Computed values

We ran LAK on r2SCAN geometries on an O atom (bonded to 2 Ga and 1 Zn at 1.84 to 2.04 Å) in a-InGaZnO4 (low density, 5.24 g/cc) (defect-free, quenched sample 5) (remark: such values missed their lab check; a learned potential made the glass; the sign means little, as η is near 1) and found that its quadrupole coupling C_Q of ¹⁷O is 5.24 MHz.